beta-NaFeO2-type GeN2Zn, (100) surface, 13.6 Å film by DFT (PBE) -> ionization potential (IP) 5.22 eV
InN4Sc2Y (I-4m2), (100) surface, 11.6 Å film by DFT (PBEsol) -> ionization potential (IP) 3.77 eV
HfO2 (Pca21), (010) surface, 15.0 Å film by DFT (PBEsol) -> ionization potential (IP) 7.11 eV
cotunnite (Cl2Pb) (Pnma), (100) surface, 7.5 Å film by DFT (PBEsol) -> ionization potential (IP) 5.69 eV
FH3Tl4, 2D sheet by HSE03 (remark: doubtful) -> ionization potential (IP) 4.84 eV
1T-HfSe2 (P-3m1), 2D sheet, 2 layers by rVV10 -> ionization potential (IP) 5.68 eV
1T-S2Sn, 2D sheet, 2 layers by RPBE+D3(BJ) -> ionization potential (IP) 6.96 eV; vs experiment: S2Sn (P-3m1): ionisation energy 6.44 eV (single crystal, 300 K, slight surface contamination, possible band bending, XPS)
SSeSn, 2D sheet by hybrid DFT (HSE06) (remark: doubtful) -> ionization potential (IP) 6.53 eV
O2Si (P21), (100) surface, 13.1 Å film by DFT (PBE) -> ionization potential (IP) 6.54 eV; vs experiment: O2Si (amorphous): ionisation energy 9.4 eV
corundum-type In2O3, (0001) surface, 9.7 Å film by PBE+D3(BJ) -> ionization potential (IP) 6.27 eV; vs experiment: In2O3 (Ia-3): ionisation energy 8.15 eV
GeSc2Te4 (I-4m2), (100) surface, 8.9 Å film by hybrid DFT (HSE06) -> ionization potential (IP) 5.07 eV
WMoTe4 (Pmma), sheet, 1 layer by rev-vdW-DF2 -> ionization potential (IP) 5.00 eV
wurtzite BP (P63mc), (11-20) surface, 14.4 Å film by PBE+D4 -> ionization potential (IP) 5.32 eV
Te2Ti (R3m), 2D sheet, 1 layer by DFT (LDA) -> ionization potential (IP) 5.48 eV
AlTaO4 (P2/c), (001) surface, 9.8 Å film by HSE06@PBE -> ionization potential (IP) 7.99 eV
HLiO (P4/nmm), 2D sheet, 1 layer by DFT (LDA) -> ionization potential (IP) 5.28 eV